Calculated properties

[PBEsol+D3(BJ)] SrMgAl4 (Cmmm): density of states within about 0.4 eV of the Fermi level = 0.472 states/eV per atom
[r2SCAN+D4] MgK₂H₃F (Immm), at 1.5 GPa: calculated smallest direct gap = 4.588 eV
[DD-RSH-CAM] PdCaF₆ (Fm-3m): calculated smallest direct gap = 8.961 eV
[DFT-PBEsol] MgZnO2 (I41/amd), -0.75% biaxial strain in the (001) plane: volume = 9.5 Å³ per atom